Computed values

formula; space group; system; method; result
Pb4S3Se; P2/m; neutral Se-on-S antisite (site 2 of 3), 32-atom cell, from the pure elements; r²SCAN+rVV10; defect formation enthalpy ΔHf 0.1 eV
Cs2Cd2OSe2; C2/m; (010) facet, 8.7 Å film; r²SCAN; valence band maximum below the vacuum level 4.5 eV